Calculated properties

| Crystal | Case | Functional | Remark | Result |
|---|---|---|---|---|
| oxygen vacancy in TiN(001)/m-HfO2(010)/TiN(001) stack with 3.7 extra O atoms per nm² | 7.0 Å from the electrode's outer plane at interface 1, in the monoclinic HfO2, at a site bonded to 4 Hf, 9.4×10¹³ per cm² | r2SCAN | one site in one model | charge state q(EF = EF,electrode) 2 e; electrons donated by the defect to the electrode (Bader) 1.09; shortest Hf–Hf interatomic distance across the vacancy 3.61 Å |
| C on O's site in a stack of monoclinic HfO2(010) between Mo(110) electrodes with 5.6 more O per nm² | 10.0 Å from the electrode's outer plane at interface 1, in the monoclinic HfO2, at a site bonded to 3 Hf, 9.4×10¹³ per cm² | r2SCAN | one site in one model | charge state q(EF = EF,electrode) -2 e; electrons donated by the defect to the electrode (Bader) -0.75; Bader charge on C -1.80 e; closest-neighbor bond length of the C atom, to Hf 2 Å |
| O vacancy in a stack of amorphous SiO2 sandwiched between Mo(110) electrodes, with an excess of 1.8 O per nm² | 9.2 Å from the electrode's outer plane at interface 1, in the amorphous SiO2, at a site bonded to 2 Si, 8.9×10¹³ per cm² | HSE06 | one site in one model | charge state q(EF = EF,electrode) 0.00 e; electrons donated by the defect to the electrode (Bader) 0.01; shortest Si–Si interatomic distance across the vacancy 2.69 Å |
| O vacancy in a stack of amorphous HfO2 and amorphous SiO2 between TiN(001) electrodes with 1.7 more O per nm² | 6.5 Å from the electrode's outer plane at interface 1 (with the amorphous HfO2), in the amorphous HfO2, at a site bonded to 3 Hf, 8.6×10¹³ per cm² | HSE06 | one site in one model | charge state q(EF = EF,electrode) 0.00 e; electrons donated by the defect to the electrode (Bader) 0.00; shortest Hf–Hf interatomic distance across the vacancy 3.27 Å |
| an O vacancy in a stack of monoclinic HfO2(010) between W(110) electrodes | 6.3 Å from the electrode's outer plane at interface 1, in the monoclinic HfO2, at a site bonded to 3 Hf, 9.4×10¹³ per cm² | LAK | one site in one model; another charge is nearly as low | charge state q(EF = EF,electrode) 1 e; electrons donated by the defect to the electrode (Bader) 0.27 |
| an O vacancy in a stack of monoclinic HfO2(001) between Ti3AlC(001) electrodes | 8.7 Å from the electrode's outer plane at interface 1, in the monoclinic HfO2, at a site bonded to 3 Hf, 7.5×10¹³ per cm² | HSE06 | one site in one model; includes a false magnetism of the electrode | charge state q(EF = EF,electrode) 0.00 e; electrons donated by the defect to the electrode (Bader) -0.01; shortest Hf–Hf interatomic distance across the vacancy 3.32 Å |
| H_i in the Mo(110)/a-Al2O3/Mo(110) stack with 6.2 excess O per nm² | 6.8 Å from the electrode's outer plane at interface 1, in the amorphous Al2O3, 8.9×10¹³ per cm² | LAK | one site in one model | charge state q(EF = EF,electrode) -1 e; electrons donated by the defect to the electrode (Bader) -0.47; Bader charge on H -0.77 e |
| oxygen vacancy in Pt(111)/a-SiO2/Pt(111) stack | 10.5 Å from the electrode's outer plane at interface 2, in the amorphous SiO2, at a site bonded to 2 Si, 9.9×10¹³ per cm² | r2SCAN | one site in one model | charge state q(EF = EF,electrode) 0.00 e; electrons donated by the defect to the electrode (Bader) 0.00; shortest Si–Si interatomic distance across the vacancy 2.42 Å |
| H_O in orthorhombic Hf0.5Zr0.5O2 between TiN(111) electrodes with 5.6 extra O per nm² | 8.0 Å from the electrode's outer plane at interface 1, in the orthorhombic Hf0.5Zr0.5O2, at a site bonded to 2 Hf + 1 Zr, 6.3×10¹³ per cm² | r2SCAN | one site in one model; the defect moves or rebonds away from this site; includes another atom's leaving its site; the oxide holds a little charge at the Fermi level | charge state q(EF = EF,electrode) -1 e |
| La_Hf in the TaC(001)/m-HfO2(001)/TaC(001) stack | 8.4 Å from the electrode's outer plane at interface 1, in the monoclinic HfO2, at a site bonded to 7 O, 7.5×10¹³ per cm² | HSE06 | one site in one model | charge state q(EF = EF,electrode) -1 e; electrons donated by the defect to the electrode (Bader) -0.36; closest-neighbor bond length of the La atom, to O 2.23 Å; Bader charge on La 2.19 e |
| Al on Zr's site in a stack of orthorhombic Hf0.5Zr0.5O2 between W(001) electrodes with 6.0 more O per nm² | 8.1 Å from the electrode's outer plane at interface 1, in the orthorhombic Hf0.5Zr0.5O2, at a site bonded to 7 O, 7.5×10¹³ per cm² | HSE06 | one site in one model | charge state q(EF = EF,electrode) -1 e; electrons donated by the defect to the electrode (Bader) -0.37; closest-neighbor bond length of the Al atom, to O 1.9 Å; Bader charge on Al 2.59 e |
| oxygen vacancy defect in an amorphous Al2O3 capacitor with top and bottom TaN(001) electrodes and 4.8 more oxygen atoms per nm² | 7.8 Å from the electrode's outer plane at interface 1, in the amorphous Al2O3, at a site bonded to 3 Al, 8.0×10¹³ per cm² | HSE06 | one site in one model | charge state q(EF = EF,electrode) 2 e; electrons donated by the defect to the electrode (Bader) 0.87; shortest Al–Al interatomic distance across the vacancy 3.35 Å |
| an O vacancy in a stack of amorphous HfO2 between TaN(001) electrodes | 9.1 Å from the electrode's outer plane at interface 1, in the amorphous HfO2, at a site bonded to 4 Hf, 8.0×10¹³ per cm² | LAK | one site in one model | charge state q(EF = EF,electrode) 0.00 e; electrons donated by the defect to the electrode (Bader) -0.03 |
| H substituting for O in a TiN(001)/monoclinic ZrO2(010)/TiN(001) stack carrying 5.5 extra O atoms per nm² | 10.0 Å from the electrode's outer plane at interface 1, in the monoclinic ZrO2, at a site bonded to 3 Zr, 9.2×10¹³ per cm² | r2SCAN | one site in one model | charge state q(EF = EF,electrode) 1 e; electrons donated by the defect to the electrode (Bader) 0.36; Bader charge on H -0.63 e; closest-neighbor bond length of the H atom, to Zr 2.13 Å |
| oxygen vacancy in Pt(111)/a-HfO2/Pt(111) stack | 5.2 Å from the electrode's outer plane at interface 2, in the amorphous HfO2, at a site bonded to 4 Hf, 9.9×10¹³ per cm² | HSE06 | one site in one model; run without spin | charge state q(EF = EF,electrode) 2 e; electrons donated by the defect to the electrode (Bader) 0.90; shortest Hf–Hf interatomic distance across the vacancy 3.20 Å |
| an O vacancy in a stack of amorphous Al2O3 between TiN(001) electrodes with 5.2 more O per nm² | 5.9 Å from the electrode's outer plane at interface 1, in the amorphous Al2O3, at a site bonded to 3 Al, 8.6×10¹³ per cm² | LAK | one site in one model | charge state q(EF = EF,electrode) 2 e; electrons donated by the defect to the electrode (Bader) 0.68 |